First-principles data

Task: estimate the PBE+D3(BJ) result for Mg3Zn2S5 in Immm.
Answer: calculated band gap 1.44 eV

Task: estimate the HSE06@PBE result for K2AgTlF6 in Fm-3m.
Answer: calculated band gap 1.84 eV

Q: What does RPBE give for Zr2GeSiO8 in I-4?
A: The calculated band gap is 4.05 eV.

Q: What does PBE+D2 give for Al2S3 in R-3c (+2% biaxial strain in the (0001) plane)?
A: The calculated band gap is 2.51 eV.
Experimentally, unstrained Al2S3 (wurtzite) has a band gap of 4.1 eV (298 K).

Q: What does HSE06@PBE give for ordered Sn₀.₅Ge₀.₅S₀.₅Te₀.₅ in R3m, No. 160 (sheared by +1.12% between the [11̄00] and [0001] axes)?
A: The calculated band gap is 0.53 eV.

Task: estimate the HSEsol result for Ti₂GeO₆ in C222, No. 21.
Answer: calculated band gap 5.40 eV

Q: What does PBE0@PBE give for ZnCd₂WN₄ in Pc, No. 7?
A: The calculated band gap is 3.22 eV.

Task: estimate the HSE06@PBE result for alpha-quartz GeO₂ in P3₂21, No. 154.
Answer: calculated band gap 5.05 eV
Experiment gives it a band gap of 6.6 eV (hexagonal, quartz type).

Q: What does LDA give for ZrAlB₄ in Pmmm, No. 47 (+1% equibiaxial strain in (001))?
A: The calculated band gap is 0.00 eV.

Q: What does PBEsol give for ordered Ta₀.₂Nb₀.₈N in P6̄m2, No. 187 (+0.5% equibiaxial strain in (0001))?
A: The calculated band gap is 0.00 eV.

Q: What does HSE06@PBE give for InGa2AlP4 in Cm (+1% biaxial strain in the (010) plane)?
A: The calculated band gap is 2.04 eV.

Task: estimate the optB88-vdW result for h-BN in P63/mmc.
Answer: calculated band gap 3.58 eV
In the lab, BN (P63/mmc) shows a band gap of 6.1 eV (h-BN).